Computed values

Calculations on an isolated pair of neutral Li and Ag atoms (lowest electronic state found, head-on collision, by centre-of-mass energy) with scalar-relativistic LDA (remark: not checked against measurements) yield a distance of closest approach at 1000 eV of 0.3251 angstrom and a distance of closest approach at 3000 eV of 0.1927 angstrom.

With rev-vdW-DF2, we obtain for the dissociation step *COOH → *CO + *OH on the (110) facet of CoAl terminated by both Al and Co (remark: not checked against measurements) a reaction energy E_rxn, non-interacting separate adsorbates of -1.29 eV.

With HSE06 on r2SCAN geometries, we obtain for N4Si3 (space group P63/m, No. 176) (β-Si3N4 prototype, stretched along [2-1-10] with all other strains free to relax) (remark: the same calculation in r2SCAN missed its lab check) an ideal tensile strength estimated at the r2SCAN peak strain of 61.6 GPa.

With DFT-HSE06, we obtain for indium- and gadolinium-codoped wurtzite AlN, with 16.7% and 16.7% of cation sites occupied, respectively (zero stress, single Al32In8Gd8N48 SQS, monodomain state) (remark: the same calculation in r2SCAN+rVV10 missed its lab check) a piezoelectric coefficient d33 of 8.4 pm/V, a piezoelectric coefficient d31 of -3.8 pm/V, a piezoelectric coefficient d15 of -5.0 pm/V and a piezoelectric strain coefficient d33,f of a laterally clamped film, along c of 5.40 pm/V.